PBE0-D3(BJ)/SMD//B3LYP-D4 with 12 explicit outer waters gives the aqueous half-reaction [FeCl4]⁻ + e⁻ ⇌ [FeCl4]²⁻ (remark: the method's mean absolute error on like measurements is 0.19 V) a standard redox potential (vs. SHE) of 0.77 V.
transition-state theory on HSE06-D3(BJ)//r2SCAN+rVV10 gives H2 adsorbed on amorphous MoO3 with 4.1 OH per nm² (a model of molybdenum's native oxide), carrying the product of Mo(CO)6 → Mo(CO)5* + CO (1.46 nm² cell) (remark: not checked against measurements; one patch of a glass that a learned potential made; the precursor's own reaction is doubtful) a base-10 logarithm of the rate constant for desorption of the intact molecule in s⁻¹ at 150 °C of 12.3, a base-10 logarithm of the rate constant for desorption of the intact molecule in s⁻¹ at 250 °C of 12.5, a base-10 logarithm of the rate constant for desorption of the intact molecule in s⁻¹ at 350 °C of 12.7 and a base-10 logarithm of the rate constant for desorption of the intact molecule in s⁻¹ at 450 °C of 12.7.
DD-r2SCAN gives the O_i defect in monoclinic HfO2 (net spin 0 μB at charge +2 and 1 μB at charge +1) (remark: a lower electronic state was found; the host also self-traps holes; such values missed their lab check) an optical ionization energy (vertical) for hole detrapping from charge +2 of 5.30 eV.
r2SCAN-D4//ωB97X-D3(BJ) gives the gas-phase ion-pair formation e⁻ + SiBrI3 → SiBrI2⁺ + I⁻ + e⁻ (remark: not checked against measurements) a thermodynamic threshold energy at 0 K of 7.13 eV.
ωB97M-V/C-PCM//B3LYP-D4 predicts that the aqueous cleavage of the Ga-O bond of [Ga(OH)3-OSi(OH)3]⁻ (a cluster model of a silicate of Ga) by F⁻ (3 further explicit waters, etchant at 1 mol/L, a path on which the metal first binds the new group) (remark: this method missed its lab check; continuum solvation is poor at so high a charge; the metal has fewer neighbors than in many solids, so may react far more easily than its film; the metal may hold too few waters; ωB97M-V's barriers on metals are below measured ones; forms with a further bridge, which can be much lower, were left out) has an activation free energy at 25 °C (largest rise from the reactants or any earlier minimum) of 49.1 kJ/mol and a log₁₀(k_TST/s⁻¹) per bond (25 °C, [etchant] = 1 M) of 4.2.
RPBE on r2SCAN geometries predicts that substitutional Mg on the Ru site at the [001](110) unstable stacking fault in RuAl intermetallic [Pm-3m, no. 221] (remark: not checked against measurements; the straight path's top, though a path that relaxes sideways is lower) has a segregation energy at the site closest to the fault plane (negative = bound) of -0.334 eV.
PBEsol (partly with r2SCAN force constants) + T-matrix and Boltzmann transport gives N on O's site in beta-Ga2O3 [C2/m] (threefold (two tetrahedral Ga neighbors) O site, charge -1, no free-carrier scattering, 1e20 defects/cm³, axes b < c < a) (remark: the same calculation in r2SCAN missed its lab check on dopants that give free carriers; the defect's scattering is probably a little low) a κL along a at 300 K of 12.4 W/mK, a lattice thermal conductivity along the b axis at 300 K of 20.6 W/mK and a lattice contribution to the thermal conductivity normal to both the a and b axes at 300 K of 16.2 W/mK.
r2SCAN gives an In atom (bonded to 6 O at 2.05 to 2.42 Å) in indium zinc oxide (amorphous, 2 In per 1 Zn) (defect-free, quenched sample 1) (remark: such values missed their lab check, which had only other elements; a learned potential made the glass) a ¹¹⁵In NQCC (C_Q) of -327 MHz and a quadrupole asymmetry parameter η of 0.12.
RPBE//rev-vdW-DF2 predicts that BCl* → B* + Cl* on Ir(111) has an energy barrier for the surface reaction from the adsorbed initial state of 1.51 eV.
r2SCAN-D4//ωB97X-D3(BJ) gives the gas-phase dissociative electron attachment e⁻ + Zr(OMe)3 → Zr(OMe)2⁻ + OCH3 (remark: not checked against measurements) a thermodynamic threshold energy at 0 K of 4.49 eV.
ωB97M-V//ωB97X-D3(BJ) gives the reaction SnI4(g) + e⁻ → SnI3(g) + I⁻(g) (remark: not checked against measurements) a thermodynamic threshold energy at 0 K of -0.72 eV.
r2SCAN predicts that a Ga atom (bonded to 5 O; 3.14 Å from the defect) at an O vacancy holding one H (charge -1; as H on metal; the missing O was bonded to 1 In, 1 Ga and 2 Zn; nearest metals Zn at 1.7 Å, Ga at 2.0 Å, Zn at 2.3 Å, In at 2.5 Å and Zn at 3.2 Å) in amorphous InGaZnO4 of low density (4.75 g/cm³) (remark: such values missed their lab check; a learned potential made the glass; it may ionize in a larger cell; metals trap two of the electrons, and in HSE06 such forms are almost never as stable as charge +1; the sign means little, as η is near 1) has a ⁷¹Ga quadrupolar coupling constant C_Q of -12.8 MHz and a quadrupole asymmetry parameter η of 0.97.
PBE0-D3(BJ) gives the gas-phase reaction Rh(iPr-amd)(C2H4)2 + NH3 → Rh(NH2)(C2H4)2 + HiPr-amd (iPr-amd: N,N'-diisopropylacetamidinato) (remark: not checked against measurements; the saddle lies below the separated products; the barrier from the reactants' complex may be much higher) a one-step barrier height in enthalpy at 298 K with respect to the free reactants of -2.1 kJ/mol and an activation entropy at 298 K and 1 bar for a single step, relative to separated reactants of -166 J/(mol K).
r2SCAN+rVV10 predicts that wurtzite AlN containing 25 at.% scandium relative to total cations ((0001) film at +2% biaxial strain, one quasi-random Al36Sc12N48 cell, lowest unconstrained path found for polarization reversal in 48 formula units) has a VTS per cation of 22.78 Å3, a lattice parameter ratio c/a of the transition-state structure of 1.484 and a computed bandgap (at the transition state) of 3.00 eV.
r2SCAN-D4/SMD//B3LYP-D4 with no outer waters gives the aqueous conversion of [La(HO2)3(H2O)3] (roughly tricapped trigonal prismatic, singlet, ligand bound by 3 O and 3 OH, protonated at coordinated O ×3) to [La(HO2)3(H2O)3] (dodecahedral, singlet, ligand bound by 3 O and 2 OH, protonated at O and coordinated O ×2) (ligand, in any protonation state: peroxide) (remark: not checked against measurements) a standard-state Gibbs free energy change (25 °C) of 18.7 kJ/mol.
DD-PBE0 predicts that As substituting for Si at the Σ13 (510)[001] symmetric tilt grain boundary in diamond-cubic Si (charge 0, one solute atom per 1.51 nm²) (remark: not checked against measurements; a carrier is delocalized, so it depends on the cell's size; its electronic state is unsure) has an E_seg,min (from a bulk Si substitutional site, negative if bound) of -0.26 eV.
transition-state theory on r2SCAN+rVV10 predicts that tetrakis(dimethylamido)hafnium adsorbed on hydroxylated m-ZrO2(-111) surface (4.5 bridging OH/nm²) (1.33 nm² cell) (remark: not checked against measurements; includes a rearrangement of the surface) has an Arrhenius desorption activation energy of the intact molecule at 250 °C of 2.84 eV, a log10 of the desorption prefactor of the molecularly adsorbed species in s⁻¹ at 250 °C of 25.3, a base-10 logarithm of the rate constant for desorption of the intact molecule in s⁻¹ at 150 °C of -8.6, a base-10 logarithm of the rate constant for desorption of the intact molecule in s⁻¹ at 250 °C of -2.1, a base-10 logarithm of the rate constant for desorption of the intact molecule in s⁻¹ at 350 °C of 2.3 and a base-10 logarithm of the rate constant for desorption of the intact molecule in s⁻¹ at 450 °C of 5.4.
r2SCAN on r2SCAN+rVV10 geometries gives reacted acetylacetone (enol) (split into C5H7O2 (on In) and H (on O)) on bare bixbyite In2O3(111) (coverage 0.56 per nm²) (remark: other products may be lower) a change in vacuum level on adsorption (after minus before) of -0.59 eV.
r2SCAN-D4//PBE0-D3(BJ) gives the gas-phase reaction Ta(OEt)5 + H2S → Ta(OEt)4(SH) + EtOH (remark: not checked against measurements) an enthalpy change of the reaction at 298 K of 20.9 kJ/mol.
r2SCAN+rVV10 gives tetragonal P42/nmc Hf0.25Zr0.75O2 with Gd substituting 12.5% of the cation sites and charge-compensating vacancies on 3.12% of the O sites (stress-free, one quasi-random Zr21Hf7Gd4O62 cell) (remark: the tetragonal cell is distorted, and is tetragonal only on average) a mean Born dynamical charge of Gd of 4.05 e, a mean Born dynamical charge of Zr of 5.37 e, a mean Born dynamical charge of Hf of 5.26 e and a mean Born dynamical charge of O of -2.67 e.
transition-state theory on optB88-vdW//r2SCAN+rVV10 predicts that the reaction [C2H5O]* + Hf(OtBu)4 → OtBu* + [C2H5O]Hf(OtBu)3 (Hf(OtBu)4 = tetrakis(tert-butoxo)hafnium) at a full inhibitor layer of ethanol (bound by EtOH → C2H5O* + ½ H2; 6.7 per nm²) on bare tungsten(110) (1.48 nm² cell, gas at 10 Pa) (remark: not checked against measurements; from a constrained structure, not a true saddle; with estimated vibrations) has a log k (base 10, k in s⁻¹) for the surface reaction from the adsorbed state at 250 °C of -39.6.
HISS predicts that oxygen vacancy in amorphous mixed Ga–Zn oxide, metal ratio Ga:Zn = 1:5 (remark: a learned potential made the glass; not checked against measurements) has a standard deviation across samples of the long-range diffusion barrier starting from the lowest-energy site, charge +2 of 0.11 eV.
HSE06-D3(BJ)//r2SCAN+rVV10 predicts that the reaction Ga (adatom) + Al (top layer) → Ga (top layer) + Al (adatom) (an adatom's exchange into the top layer) on AlN(11-20) clean surface (1.07 nm² cell) (remark: not checked against measurements) has an energy barrier of 2.88 eV and a reverse activation energy of 1.10 eV.
harmonic transition-state theory on rev-vdW-DF2 gives BHOC(CF3)(CHC(CF3)(O))* → BOC(CF3)(CHC(CF3)(O))* + H* on Cu(111) (remark: this method missed its lab check on barriers) a log10 k_fwd (s⁻¹) at 200 °C of 8.9, a log10 k_fwd (s⁻¹) at 300 °C of 9.9, a log10 k_fwd (s⁻¹) at 400 °C of 10.5 and a log10(k_rev/s⁻¹) at 300 °C, per site at unit coverages of 9.8.